Calculated properties

rhombohedral Sn₃Zn₃Sr (R3̄m); DFT-r2SCAN; R at λ = 450 nm 66 %; R at λ = 550 nm 64 %; R at λ = 633 nm 62 %; R at λ = 650 nm 63 %
TiMoCrMn (F-43m); DFT-r2SCAN; unscreened Drude plasma frequency ħω_p 5.04 eV; lowest plasmon frequency 10.81 eV; total solar absorptance of an opaque surface 38 %; luminous transmittance T_lum for a 10 nm thin film 10 %; average imaginary part of the interband relative permittivity (800–2500 nm) 34
monoclinic La₆PTe₃S₂ (C2/m); r2SCAN+rVV10; bulk modulus K 70 GPa
orthorhombic GaCo₅Mn₆ (Cmmm); DFT-r2SCAN; density of states at the Fermi level 0.39 per eV per atom
tetragonal Pd₄Se (P4̄2₁c); DFT-r2SCAN; stiffness matrix element C11 204 GPa; stiffness matrix element C12 117 GPa; stiffness matrix element C13 130 GPa; stiffness matrix element C33 183 GPa; stiffness matrix element C44 40.0 GPa; stiffness matrix element C66 46.1 GPa
TiGe (Cmcm); DFT-r2SCAN; lightness (L*) 74; CIE a* 3; CIE 1976 b* coordinate 7; C* 8
RbV2Br6 (C2/m); r2SCAN+U+rVV10; magnitude of C_Q(V) 4.10 MHz; maximum vanadium nuclear quadrupole resonance (NQR) frequency 0.878 MHz
C14 ZrFe2 (P63/mmc); DFT-r2SCAN; lightness (L*) 82; CIE a* -2; CIE 1976 b* coordinate 6; C* 6
Rb2MgSnF6 (Fm-3m); r2SCAN shifted to the HSE06 gap; optical absorption edge at 10 μm⁻¹ (direct transitions only) 5.63 eV; direct absorption coefficient at 589 nm 0.00 per μm; photovoltaic efficiency limit of a 0.5 μm film from direct optical transitions 0.0 %
monoclinic GaNiLa₂O₆ (P2₁/c); r2SCAN+U; nearest-neighbour bond length d(Ni–O) 1.90 Å; nearest-neighbour bond length d(Ga–O) 1.92 Å; nearest-neighbour bond length d(La–O) 2.40 Å
MoNi2Pt5 (Pbam); DFT-r2SCAN; nearest-neighbour bond length d(Ni–Pt) 2.63 Å; nearest-neighbour bond length d(Mo–Pt) 2.65 Å; shortest Pt–Pt distance 2.70 Å
MnSbO4 (Pnc2); r2SCAN+U shifted to the HSE06 gap; theoretical energy difference ΔE (absorption onset minus band gap) 0.42 eV; optical absorption edge at 10 μm⁻¹ (direct transitions only) 3.08 eV; direct absorption coefficient at 589 nm 0.30 per μm; photovoltaic efficiency limit of a 0.5 μm film from direct optical transitions 17.0 %
herderite (CaBePO₄F); DFT-r2SCAN; B/G ratio 1.70; v_l 7.46 km s⁻¹; transverse sound velocity 4.28 km s⁻¹; average acoustic velocity 4.75 km s⁻¹; Debye temperature 635 K; minimum phonon thermal conductivity 1.8 W m⁻¹ K⁻¹
monoclinic GaIn₅Ag (C2/c); DFT-r2SCAN; Ag-site V_zz 1.23 ×10²¹ V/m²; η of the EFG at Ag 0.56; Ga-site V_zz 6.76 ×10²¹ V/m²; η of the EFG at Ga 0.38; magnitude of C_Q(Ga) 28.0 MHz; maximum gallium nuclear quadrupole resonance (NQR) frequency 14.3 MHz
orthorhombic PtIr₅W₂ (Amm2); DFT-r2SCAN; ratio of absorption cross-section to particle volume for a small sphere suspended in water at wavelengths of 400 to 700 nm 6.5 μm²/μm³; ratio of absorption cross-section to particle volume for a small sphere suspended in water at wavelengths of 700 to 1350 nm 3.7 μm²/μm³
orthorhombic PtFe₅ (Cmmm); DFT-r2SCAN; PDOS(E_F) of iron 3d orbitals per eV per atom of Fe 0.31; PDOS(E_F) of platinum 5d orbitals per eV per atom of Pt 0.18
tetragonal ordered Hf₀.₅Zr₀.₅NiCuAl (P4̄m2); DFT-r2SCAN; lightness (L*) 70; CIE a* 6; CIE 1976 b* coordinate 0.00; C* 6
Li3UNp3S8 (R-3m); DFT-r2SCAN; formation energy per atom -1.9 eV/atom
trigonal AlLaGe₂ (P3̄m1); DFT-r2SCAN; formation energy per atom -0.6 eV/atom
orthorhombic Rh₆Mo₅W (Cmmm); DFT-r2SCAN; Drude plasma frequency 6.88 eV; v_F,rms 7.32 ×10⁵ m/s; product of electrical resistivity ρ and carrier mean free path λ 8.03 ×10⁻¹⁶ Ω m²; plasma frequency along the direction where it is lowest 6.71 eV; plasma frequency along the direction where it is highest 7.18 eV; electrical resistivity times electron mean free path (ρ·λ) for transport along the best axis 7.46 ×10⁻¹⁶ Ω m²
monoclinic SnTeSe₄ (P2/m); r2SCAN+rVV10; PDOS(E_F) of tin 5s orbitals per eV per atom of Sn 0.011; PDOS(E_F) of tin 5p orbitals per eV per atom of Sn 0.002; PDOS(E_F) of tellurium 5s orbitals per eV per atom of Te 0.029; PDOS(E_F) of tellurium 5p orbitals per eV per atom of Te 0.001; PDOS(E_F) of selenium 4p orbitals per eV per atom of Se 0.054
BiMnFeCmO6 (P21); r2SCAN+U; Bi 6s PDOS per atom integrated over occupied states 1.8; occupied Bi 6s band centre relative to the VBM -9.40 eV; Bi 6p PDOS per atom integrated over occupied states 1.3; occupied Bi 6p band centre relative to the VBM -5.02 eV; Mn 3d PDOS per atom integrated over occupied states 4.8; occupied Mn 3d band centre relative to the VBM -5.02 eV
Bi2PdIrO8 (P2/m); DFT-r2SCAN; magnitude of the Ir spin magnetic moment with spin-orbit coupling 0.50 Bohr magnetons
triclinic C₁₀H₁₁NO₃S (P1̄); r2SCAN+rVV10; N 2p PDOS per atom integrated over occupied states 3.6; occupied N 2p band centre relative to the VBM -5.24 eV; S 3p PDOS per atom integrated over occupied states 1.5; occupied S 3p band centre relative to the VBM -7.46 eV